DFT results

According to the study of adsorption in HSE06 (starting from r2SCAN's structures), the (101) surface plane of orthorhombic Os1 Si1 Zr1 (Pnma) has an adsorption energy of H by HSE06 of -1.283 eV.
At the the study of adsorption in HSE06 (starting from r2SCAN's structures) level, the (100) surface of olivine-type Mg2SiS4 (Pnma) shows an adsorption energy of H by HSE06 of 2.21 eV.